DFT results

amorphous multicomponent oxide with In, Ga and Zn cations in a mole ratio of 2:3:1, O atom (bonded to 2 In and 2 Zn; 3.31 Å from the defect) at an O vacancy holding one H (charge -1; as H on metal; the missing O was bonded to 1 In, 1 Ga and 2 Zn; nearest metals Zn at 1.8 Å, Zn at 1.9 Å, Ga at 2.1 Å, In at 2.4 Å and In at 3.4 Å) by LAK on r²SCAN geometries (remark: such values missed their lab check; a learned potential made the glass; metals trap two of the electrons, and in HSE06 such forms are almost never as stable as charge +1) -> nuclear quadrupole coupling constant C_Q of ¹⁷O -1.63 MHz
alpha-quartz SiO2 (P3221), Al on Si's site next to interstitial Na, charge +1, spin 1/2, about C1 symmetry, nucleus: O with 1 Si at 1.61 Å and 1 Al at 1.72 Å, 2.52 Å from the atom with the most spin by PBEsol on HSE06 geometries (remark: HSE06, which gave the structure, may spread the hole too far) -> isotropic hyperfine interaction with the oxygen-17 nucleus -9.12 MHz, axial component of the ¹⁷O hyperfine tensor, (A∥ − A_iso)/2 -38.7 MHz, quadrupolar coupling constant χ of oxygen-17 4.41 MHz, spin-up minus spin-down electron count in the atom's Voronoi cell 0.249 electrons
(0001) face of wurtzite-structure ZnO after hydroxylation, carrying 5.6 OH bridges per nm², Al atom (in C4H10AlO; bonded to O and C, and to 2 O of the surface) of the adsorbed product of the step O-H* + AlMe2(OiPr) → O-AlMe(OiPr)* + CH4, areal coverage of 0.92 per square nanometer by PBEsol ΔSCF on r²SCAN+rVV10 geometries (remark: its lab check passed, but had no case like this; the slab has an unscreened polarization field; the slab's own field lowers the top's lines by roughly 0.2 eV against the substrate's; its calibration, in a metal, may not carry over; the product may have lower forms) -> Al 2p3/2 binding energy (referenced to the vacuum level of the adsorbate-free surface, calibrated to one measured line) 76.07 eV
reaction Al(N(CH₃)₂)2I* → Al(N(CH₃)₂)2* + I* on Al-terminated D023-ZrAl₃(110) by rev-vdW-DF2 (remark: this method missed its lab check) -> forward activation barrier from the adsorbed reactant 0.32 eV, TS energy vs. gas-phase reactant -2.78 eV
bare rutile SnO₂(110), ordered monolayer of the phosphonic acid C10H6F17O3P (R-PO(OH)2 → RPO3H* + H*, R = 1H,1H,2H,2H-perfluorodecyl, H* on a surface anion), molecules packed at 2.33 per nm², 1 to a cell by rev-vdW-DF2 (remark: this kind of calculation missed its lab check; sensitive to the slab's thickness; such changes were mostly too negative; protons moved, so the layer isn't quite the equation's product) -> vacuum level shift ΔE_vac on coating, excluding band bending 0.00 eV
HCOOH(ads) → HCOO(ads) + H(ads) on acetylacetonate-covered Rh(211) (1.7 ligands/nm²), 1.78 nm² cell, acac: acetylacetonate by optB88-vdW//rev-vdW-DF2 (remark: the same calculation in rev-vdW-DF2 missed its lab check on clean surfaces' barriers; the clean surface's cell may differ in width) -> change in apparent activation energy relative to the clean surface, both measured from the gas phase -0.06 eV
indium(III) phosphide, B–H defect pair (B_In–Hᵢ), charge 0, spin 1/2, about C3v symmetry, nucleus: P with 4 In at 2.55 to 2.56 Å, 4.02 Å from the atom with the most spin, mean of 3 alike by r²SCAN on HSE06 geometries (remark: this charge is never the stable one; the isotropic part lacks core polarization) -> A_iso(³¹P) 40.2 MHz, axial hyperfine parameter b of phosphorus-31 (with A∥ = a + 2b) 8.03 MHz
LaSi2 (I41/amd), antisite disorder, long-range order parameter 0.74, where 1 is ordered and 0 random, atoms at rest, averaged over directions by r²SCAN + Kubo-Greenwood on PBEsol geometries (remark: not checked against measurements; from only two cells; the lattice partly rebuilt itself on relaxing; a cell changed shape, which a film might not allow; not fully relaxed) -> residual (zero-temperature) resistivity 134 μΩ·cm
the reaction N2H4* → 2 NH2* on Ru(10-15) precovered with 0.6 cymene per nm², 1.69 nm² cell, cymene: p-cymene by harmonic transition-state theory on rev-vdW-DF2 (remark: this method missed its lab check on clean surfaces' barriers; the search may have missed a lower arrangement of the layer) -> 200 °C forward rate constant, log10(k/s⁻¹) 8.9, 300 °C forward rate constant, log10(k/s⁻¹) 9.7, 400 °C forward rate constant, log10(k/s⁻¹) 10.3, common logarithm of the rate constant of the back reaction in s⁻¹ per site, at 300 °C and unit coverages -13.0
one H2 molecule on free-standing monolayer 1H-WS2 with a vacancy of one W and three of its S neighbours (cut from the upper face) by rev-vdW-DF2 on r²SCAN+rVV10 geometries (remark: r2SCAN+rVV10 missed its lab check on the few such cases measured; the defect has reconstructed, with an atom moved to another site; the molecule can also react with the sheet) -> energy of the upper-side physisorbed state relative to the separated gas and sheet, negative if bound -0.072 eV
In_1 on Al(111) by r²SCAN+rVV10 -> closest Al separation at the energetically most favourable adsorption site 2.87 Å, height h at the preferred adsorption site, above the top atom of the clean surface 2.27 Å, unsigned Hirshfeld spin moment of the adatom in its ground-state adsorption site 0.00 μB, hcp versus fcc hollow energy difference, hcp minus fcc -0.024 eV
Rh/V(110), single adatom at a close-packed step by PBEsol (remark: the same calculation in r2SCAN+rVV10 missed its lab check on barriers; the adatom is metastable, as it's lower once it enters or rearranges the surface) -> energy barrier for adatom hops across the upper terrace 0.348 eV, ledge diffusion barrier, hopping at the foot of the step 0.377 eV, barrier for adatom descent by rolling over the step edge, from the upper-edge site 1.442 eV, excess energy of the hop-down transition state over the terrace-hop transition state 1.212 eV, E_ex for descent of the step (from the upper edge) 0.382 eV, Schwoebel barrier for exchange at the step edge (descent saddle less terrace saddle) 0.151 eV
amorphous In-Zn oxide (In:Zn = 1:2), O atom (of a hydroxyl; neighbours In at 2.22 Å (which has 6 O), In at 2.26 Å (6 O), Zn at 2.29 Å (5 O); H at 0.973 Å; 0.97 Å from the defect) at interstitial H (charge +1; as a hydroxyl; nearest metals Zn at 2.3 Å, Zn at 2.5 Å, In at 2.7 Å, In at 2.7 Å and In at 2.7 Å) by r²SCAN ΔSCF (remark: a learned potential made the glass; without the cell's charged background, about 0.2 eV higher per unit of positive charge) -> ΔE_B(O 1s) with respect to the pristine-film O average 1.40 eV
hydroxylated α-Al2O3(0001), with 15.3 bridging OH per nm², O atom (in a molecule with no bond to the surface; bonded to C and Si; accepting 2 H bonds from O) of intact adsorbed SiMe3(OEt), coverage 0.73 per nm² by r²SCAN ΔSCF on r²SCAN+rVV10 geometries (remark: its lab check passed, but had no case like this) -> O 1s binding energy (referenced to the vacuum level of the adsorbate-free surface, calibrated to one measured line) 536.81 eV, ΔBE(O 1s) vs. the substrate peak 2.57 eV, O 1s XPS shift due to initial-state effects, measured from the substrate's own peak 2.09 eV, core-hole screening contribution to the O 1s BE shift relative to the substrate signal 0.48 eV
O/Ir(111) at θ = 1/4 ML, fcc hollow sites, (2×2), band of the C-H stretch of CH bonded to two C and Ru (the lower in wavenumber of 2 such; one mode per cell) at the reacting site after the step Ru(EtCp)2 → C14H17Ru* + H* (Ru(EtCp)2 dissociates at a C-H bond of an ethyl's CH3), slab model with a cell area of 1.0 nm² by r²SCAN+rVV10 (remark: such values missed their lab check in r2SCAN+rVV10; the product may have lower forms) -> vibrational frequency in the harmonic approximation 3145 cm-1, ν_anh (Morse estimate) 3005 cm-1, harmonic wavenumber after deuteration (H → D) 2329 cm-1
germanium, Bi-vacancy complex (Bi_Ge–Vac_Ge), at the measured lattice, charge -2, spin 1/2, about Cs symmetry, nucleus: Bi with 4 Ge at 2.73 to 3.20 Å, part of the defect, 3.29 Å from the atom with the most spin by PBEsol on HSE06 geometries (remark: probably depends on the cell's size; sensitive to the k-mesh) -> spin-up minus spin-down electron count in the atom's Voronoi cell 0.009 electrons